Computed values

Formula	Symmetry	Case	Theory	E_sol(Sc_W) [eV]	Enthalpy of solution of Sc substituting for W at the solubility limit [eV]	Relaxation volume of Sc on the W site [Å^3]	E_b(Sc_W–vacancy) [eV]
W	Im-3m	dilute Sc solute	r2SCAN meta-GGA	0.33	0.33	2.3	0.15